HSE06 run on O vacancy with added H and F near the interface of monoclinic HfO2(001) on amorphous SiO2, 0.7 Å inside the m-HfO2 layer, measured from interface 1 (remark: one site in one model; this method missed its lab check) finished: (+2/0) charge transition level above the VBM of monoclinic HfO2 = 3.64 eV